DFT results

## bare AlN(10-10), surface Al atom (bonded to 3 N, and to O of the adsorbate; level with the adsorbate-free surface's top heavy atom; Al-N 1.87 to 1.90 Å, Al-adsorbate O 1.88 Å; one of 3 alike) beside intact adsorbed Mo(CO)6, coverage 1.08 per nm²
PBEsol ΔSCF on r2SCAN+rVV10 geometries results
remark: its lab check passed, but had no case like this; its calibration, in a metal, may not carry over; a bond of the surface opens
Al 2p3/2 BE (vs. E_vac of the adsorbate-free surface, one-point calibration to experiment): 78.74 eV

## pristine (0001) facet of α-phase Al2O3, surface Al atom (bonded to 3 O, and to Cl of the adsorbate; 0.4 Å above the adsorbate-free surface's top heavy atom; Al-O 1.72 to 1.75 Å, Al-adsorbate Cl 2.28 Å; one of 3 alike) beside the adsorbed product of the step SiCl3* → SiCl2* + Cl* (earlier: Si2Cl6 dissociates at its bond to SiCl3; SiCl3 = trichlorosilyl), 0.73 nm⁻² coverage
PBEsol ΔSCF on r2SCAN+rVV10 geometries results
remark: its lab check passed, but had no case like this; its calibration, in a metal, may not carry over; the product may have lower forms
Al 2p3/2 BE (vs. E_vac of the adsorbate-free surface, one-point calibration to experiment): 78.32 eV

## adsorbate-free Al(111), surface Al atom (bonded to 3 Al, and to 3 F of the adsorbate; 1.2 Å above the adsorbate-free surface's top heavy atom) beside the adsorbed product of the step WF5* → WF4* + F* (earlier: WF6 dissociates at its bond to F), 0.91 nm⁻² coverage
PBEsol ΔSCF on r2SCAN+rVV10 geometries results
remark: its lab check passed, but had no case like this; not fully relaxed in its magnetic state; may be in another magnetic state; the product may have lower forms
BE(Al 2p3/2) relative to the Fermi edge with single-line experimental calibration: 74.51 eV
Al 2p3/2 core-level shift with respect to the substrate line: 1.86 eV